compound & space group & system & functional & remark & result \\
\hline
rutile tin(IV) oxide & P4₂/mnm, no. 136 & Co_Sn, charge 0, spin 1/2, about D2h symmetry, nucleus: Sn with 6 O at 2.04 to 2.11 Å, 3.66 Å from the atom with the most spin, mean of 4 alike & DD-PBE0 on HSE06 geometries & the isotropic part lacks core polarization & isotropic ¹¹⁹Sn hyperfine coupling a -22.0 MHz; axial ¹¹⁹Sn hyperfine coupling b (A∥ = a + 2b) 0.66 MHz \\
the reaction SiHCl3* → SiHCl2* + Cl* on Ni/Si-terminated NiSi(111) precovered with 7.8 Ni per nm² & - & 1.16 nm² cell & optB88-vdW//rev-vdW-DF2 & the same calculation in rev-vdW-DF2 missed its lab check on clean surfaces' barriers; an adsorbed state may be short-lived; it may split as it lands; only an estimate, as no saddle converged & activation barrier from the adsorbed reactant 0.18 eV \\
gas-phase ligand exchange NbH3Cp2 + AlCl3 → NbH3CpCl + AlCpCl2 & - & - & r2SCAN-D4//ωB97X-D3(BJ) & not checked against measurements & reaction enthalpy at 298 K 123.5 kJ/mol \\
Al(111) (clean surface) & - & ordered monolayer of the phosphonic acid C6H7O3P (R-PO(OH)2 → RPO3H* + ½ H2, R = phenyl), 4.84 × 10¹⁴ molecules/cm², 2 per cell & BEEF-vdW on rev-vdW-DF2 geometries & not checked against measurements & work function of the uncoated surface 4.29 eV \\
CH₃CH₂I(ads) on F-precovered Mo(110) with an F areal density of 10.7 × 10^14 cm⁻² & - & simulation cell of 1.12 nm² in the surface plane & optB88-vdW//rev-vdW-DF2 & the same calculation in rev-vdW-DF2 missed its lab check on clean surfaces; the layer has a lower arrangement that the search missed & adsorption energy (negative if bound) -1.07 eV; change in adsorption energy from the clean surface (positive if weaker) 0.34 eV \\
Si-terminated ZrSi₂(021) with one Si atom in the surface plane replaced by Zn & - & lattice parameters c < a < b & rev-vdW-DF2 & this method missed its lab check on pure metals; metastable, as the impurity lies lower away from the site & substitution energy (Zn taken from solid Zn, Si returned to solid Si) 0.53 eV; segregation energy (from the like site 5.6 Å deep, negative if this site is favored) -0.19 eV \\
hexagonal La2O3 & P-3m1 & Al on La's site, charge -1, Cs but nearly C3v symmetry, local vibrational mode: the 2nd highest of 4 & RPBE at r2SCAN's lattice & its lab check passed, but had no case like this & harmonic wavenumber 663 cm-1 \\
aqueous cleavage of the Si-Si bond of SiH(NH2)2-SiH3 (a cluster model of silicon-rich nitride) by water & - & in neat water with 3 additional explicit waters, associative route & DLPNO-CCSD(T)/CBS//B3LYP-D4 plus ωB97M-V/SMD solvation & this method missed its lab check; the change with temperature is unreliable & log10 of the Eyring rate per bond in s⁻¹ (80 °C, in pure water) -1.1; log10 of the Eyring rate per bond in s⁻¹ (160 °C, in pure water) 0.0 \\
inward hopping of O at the Si termination of NiSi₂(111) & - & θ_O = 5.9 nm⁻² (3 atoms/cell), least-bound adatom, IS: lowest on-surface minimum, FS: lowest subsurface minimum at depth ≤ 2.58 Å, rest of the adlayer still adsorbed & BEEF-vdW on rescaled rev-vdW-DF2 geometries & not checked against measurements; the layer reconstructs the surface, and other reconstructions may be lower; metastable, as a structure with a displaced host atom lies lower; the saddle leads to a state with a displaced host atom; not the effective barrier, as the route passes a lower minimum that would trap the atom & energy of the saddle point relative to the starting site (without zero-point energy) 1.09 eV \\
zinc-blende InP & F-43m & N on P's site next to O on P's site, charge +1, Cs symmetry, local vibrational mode: the 5th highest of 6, shared by the defect's N and O & r²SCAN & the structure may be metastable in r2SCAN & harmonic wavenumber 389 cm-1; harmonic wavenumber (¹⁵N in place of ¹⁴N at the defect's N) 381 cm-1; harmonic wavenumber (¹⁸O in place of ¹⁶O at the defect's O) 371 cm-1 \\
gaseous IrClBr2 & - & name: dibromochloroiridium & G0W0@ωB97X-D3(BJ)//ωB97X-D3(BJ) & not checked against measurements & binding energy of occupied level 19 (counted from the highest, with levels of like energy grouped) 13.8 eV; binding energy of occupied level 20 (counted from the highest, with levels of like energy grouped) 14.6 eV; binding energy of occupied level 21 (counted from the highest, with levels of like energy grouped) 14.9 eV; binding energy of occupied level 22 (counted from the highest, with levels of like energy grouped) 15.3 eV; binding energy of occupied level 23 (counted from the highest, with levels of like energy grouped) 24.5 eV; binding energy of occupied level 24 (counted from the highest, with levels of like energy grouped) 25.5 eV \\
wurtzite aluminium nitride & P6₃mc, no. 186 & Hf_Al–Zn_Al pair, charge state 0 & r²SCAN & such values missed their lab check & initial-state N 1s binding-energy shift from the perfect crystal (one atom 1.3 Å from the defect's centre) 0.09 eV; initial-state N 1s binding-energy shift from the perfect crystal (one atom 2.2 Å from the defect's centre) 0.20 eV; initial-state N 1s binding-energy shift from the perfect crystal (mean over 2 atoms 2.5 Å from the defect's centre) -0.41 eV; initial-state N 1s binding-energy shift from the perfect crystal (mean over 2 atoms 3.2 Å from the defect's centre) 0.34 eV; initial-state N 1s binding-energy shift from the perfect crystal (one atom 3.4 Å from the defect's centre) -0.40 eV; initial-state N 1s binding-energy shift from the perfect crystal (one atom 4.4 Å from the defect's centre) 0.49 eV \\
a-In–Ga–Zn–O with cation ratio In:Ga:Zn = 3:2:1 & - & O atom (bonded to 2 In and 1 Ga; 3.59 Å from the defect) at an O vacancy (charge +2; the missing O was bonded to 1 In and 2 Ga; nearest metals Ga at 1.9 Å, Ga at 2.1 Å, In at 2.1 Å, In at 3.3 Å and Ga at 3.5 Å) & r²SCAN & not checked against measurements; a learned potential made the glass; includes a lasting rearrangement of the glass; without the cell's charged background, about 0.2 eV higher per unit of positive charge; with the core hole its sign may differ & initial-state O 1s binding-energy shift (relative to its element's mean in the defect-free film) 0.13 eV; initial-state O 1s binding-energy shift (relative to the same atom without the defect) 0.09 eV \\
fluorinated monoclinic ZrO2(-111), with 18.0 F per nm² & - & recoil ejection of F from the surface, kick along the outward normal to the F atom, which has 2 F-Zr bonds to the surface and lies 0.86 Å below the highest atom, 1.33 nm² cell at 0 K, one trajectory after a recoil of 8.146 eV & r2SCAN molecular dynamics & - & rise of the F (at 6.07 fs) 0.54 Å; rise of the F (at 12.95 fs) 1.07 Å; rise of the F (at 19.68 fs) 1.51 Å; rise of the F (at 29.31 fs) 2.04 Å; rise of the F (at 40.81 fs) 2.56 Å; rise of the F (at 53.88 fs) 3.08 Å \\
Ru2Al3 & I4/mmm & dissolved K, rich limits set by the pure elements or spontaneous vacancies, ignoring other compounds & r²SCAN & this method missed its lab check; may not be converged with the cell's size; this route is in doubt & equilibrium activation energy of diffusion by Ru vacancies, from its most stable site (Ru-rich) 6.19 eV; equilibrium activation energy of diffusion by Ru vacancies, from its most stable site (Al-rich) 3.01 eV \\
TiSi₂O₆ (amorphous) & - & reaction Ti-O + NH3 → Ti-NH2 + H-O of one molecule with one Ti-O bond, in the product state for one representative 1.93 Å Ti–O bond, attacked Ti initially coordinated by 5 O, leaving O by 3 Ti at 92° and 128° to that bond & r2SCAN+rVV10 & a learned potential made the glass; other bonds change too & Bader charge of the attacked Ti 2.25 e; Bader charge of the leaving O -1.23 e; Bader charge of the molecule's N -1.43 e; Bader charge of the transferred H 0.63 e \\
AlH(CH₃O) adsorbed on Al-terminated D023-ZrAl₃(110) & - & - & r2SCAN+rVV10//rev-vdW-DF2 & the same calculation in rev-vdW-DF2 missed its lab check & formation energy (against Al(s), CH4(g), H2O(g) and H2(g)) -0.80 eV \\
a Si dangling bond (backed by two Si and one O) with added S near the interface of HfO2/SiO2 on Si(001) & - & 0.6 Å into the Si from interface 1, the upper (001) face of Si against SiO2 & HSE & one site in one model; the passivant also bonds to other atoms; its rebonding leaves an atom further out short of a bond; this method missed its lab check & isotropic Si-29 hyperfine coupling of the atom with the most spin (charge state 0) -243.6 MHz \\
a-In–Ga–Zn–O with cation ratio In:Ga:Zn = 2:1:3 & - & O atom (bonded to 2 In and 1 Zn; 3.11 Å from the defect) at an O vacancy (charge 0; the missing O was bonded to 3 In; nearest metals In at 1.9 Å, In at 2.0 Å, In at 2.6 Å, Ga at 2.7 Å and Ga at 3.2 Å) & LAK on r2SCAN geometries & such values missed their lab check; a learned potential made the glass & quadrupole coupling C_Q of ¹⁷O 4.79 MHz \\
a shorted capacitor of wurtzite Al0.86B0.14N (0001) between N-ended TaN(111) electrodes & - & 8 cation planes thick, ordered alloy with zigzag chains of the rarer cation, rock-salt TaN strained to fit the film, single domain & TASK on r2SCAN+rVV10 geometries & the same calculation in HSE06 missed its lab check; an electrode reconstructed; an interface reacted & electron barrier (interface that the polarization points away from) 3.98 eV; electron barrier (interface that the polarization points toward) 4.88 eV; hole barrier (interface that the polarization points away from) 2.22 eV; hole barrier (interface that the polarization points toward) 1.32 eV \\
ordered Hf₀.₅Zr₀.₅O₂ & Pc, no. 7 & Mg_Hf–Sr_Hf pair, polar orthorhombic phase, Hf and Zr in alternate (001) planes, charge -1, spin 1/2, about C1 symmetry, nucleus: O with 1 Hf at 2.09 Å, 2 Zr at 2.10 to 2.20 Å and 1 Mg at 2.31 Å, 2.85 Å from the atom with the most spin & r2SCAN on HSE06 geometries & this charge is never the stable one & quadrupole coupling eQVzz/h of ¹⁷O -1.24 MHz; net spin on the atom (in its Voronoi cell) 0.020 electrons \\
(101) surface of α-cristobalite SiO₂ with 4.9 Q³ silanols/nm² & - & band of the O-H stretch of OH bonded to Ru and Si (one mode per cell) at the reacting site before the step O-Ru(C5H5)* + HCOOH → O-Ru(O2CH)* + CpH (earlier: RuCp2 binds at O-H and loses Cp as CpH), lateral cell size 1.6 nm² & r2SCAN+rVV10 & such values missed their lab check in r2SCAN+rVV10 & harmonic wavenumber 3787 cm-1; anharmonic wavenumber (Morse estimate) 3602 cm-1; harmonic wavenumber with D in place of H 2756 cm-1 \\
interphase-boundary diffusion of Ga along coincidence-matched Rh(111)/Al-terminated α-Al₂O₃(0001) & - & 3:1 supercell match, relative rotation 30°, with the strain (-2.2% and -2.2%) applied to Al₂O₃ & r²SCAN & this method missed its lab check; an idealized interface; the cell's two interfaces act on each other across the thin layer & activation energy including any defect formation (along [-101]) 2.01 eV; activation energy including any defect formation (along [1-21]) 2.01 eV; activation energy in the easiest direction minus the bulk's -1.36 eV; activation energy in the easiest direction minus the bulk's, plus the segregation energy -1.70 eV \\
cubic AlMo₃ & Pm3̄n, no. 223 & vacancy-assisted Pt migration, substitutional on the Mo site, paired with V_Mo & PBEsol on r2SCAN geometries & not checked against measurements; an upper bound; activation energies built on it missed their lab check & migration barrier (along [010]) 3.45 eV; upper bound on the migration barrier (in all three dimensions) 3.79 eV; top of the highest hop in which the guest moves (above the lowest guest-vacancy pair) 2.78 eV \\